With HSE, we obtain for substitutional Ga on the Al site near the interface of Al₂O₃ on Al₀.₂₅Ga₀.₇₅N(0001) (1.7 Å from the Ga-face Al₀.₂₅Ga₀.₇₅N (0001) interface (interface 1) into the amorphous Al₂O₃, bonded to 5 O) (remark: one site in one model; a metastable level; this method missed its lab check; includes rebonding) a vertical level above valence band of Al0.25Ga0.75N (charge -2 to -1) of 2.26 eV, a relaxation energy after the vertical transition (charge -2 to -1) of 1.38 eV and a mass-weighted displacement ΔQ between the charge states (-1/-2) of 4.6 amu^½ Å.